Simulation summary

| Formula | System | Method | Remark | Result |
|---|---|---|---|---|
| GaAs (F-43m) with Sn replacing 3.12% of the As atoms (6.9×10²⁰ cm⁻³) | periodic array of neutral dopants, at the undoped r2SCAN lattice, no spin-orbit coupling | r2SCAN meta-GGA | not checked against measurements | rigid-band EV − EF of the undoped host at the same hole density 0.225 eV; rigid-band density of states at the Fermi level of the undoped host at the same hole concentration 4.7e+21 per eV per cm³ |
| AlP (F-43m) with Be replacing 1.56% of the Al atoms (3.8×10²⁰ cm⁻³) | periodic array of neutral dopants, at the undoped r2SCAN lattice, no spin-orbit coupling | r2SCAN meta-GGA | not checked against measurements | E_VBM − EF 0.080 eV; energy difference between the conduction band edge and the Fermi level (Ec − EF) 1.991 eV |
| γ-InSe (R3m) with Zn on 2% of the In sites (3.4×10²⁰ cm⁻³) | bulk layered crystal, periodic array of neutral dopants, site beside 3 Se and 1 In (in its layer's lower half, along z), at the undoped r2SCAN+rVV10 lattice, site symmetry 3m, no spin-orbit coupling | r2SCAN on r2SCAN+rVV10 geometries | not checked against measurements; another form is close in energy, and other methods may prefer it | E_VBM − EF of the pure host at equal hole concentration with a homogeneous compensating background charge 0.239 eV |
| GaP (F-43m) with Si on 1.56% of the P sites (3.9×10²⁰ cm⁻³) | periodic array of neutral dopants, at the undoped r2SCAN lattice, no spin-orbit coupling | LAK on r2SCAN geometries | not checked against measurements | rigid-band EV − EF of the undoped host at the same hole density 0.132 eV; rigid-band density of states at the Fermi level of the undoped host at the same hole concentration 4.5e+21 per eV per cm³ |
| GaP (F-43m) with a substitutional zinc concentration of 1.5×10²¹ cm⁻³ (6.25% of the gallium sublattice) | periodic array of neutral dopants, at the undoped r2SCAN lattice, no spin-orbit coupling | TASK on r2SCAN geometries | not checked against measurements | E_VBM − EF 0.328 eV; energy difference between the conduction band edge and the Fermi level (Ec − EF) 2.664 eV |
| cubic BN (F-43m) containing 2.7×10²¹ cm⁻³ substitutional C on N sites (3.12% site fraction) | periodic array of neutral dopants, at the undoped r2SCAN lattice, site symmetry -43m, no spin-orbit coupling | TASK on r2SCAN geometries | not checked against measurements; another form is close in energy, and other methods may prefer it | E_VBM − EF of the pure host at equal hole concentration with a homogeneous compensating background charge 0.327 eV |
| CdTe (F-43m) with P replacing 6.25% of the Te atoms (9.0×10²⁰ cm⁻³) | periodic array of neutral dopants, at the undoped r2SCAN+rVV10 lattice, no spin-orbit coupling | LAK on r2SCAN geometries | not checked against measurements | rigid-band EV − EF of the undoped host at the same hole density 0.197 eV; rigid-band density of states at the Fermi level of the undoped host at the same hole concentration 7.2e+21 per eV per cm³ |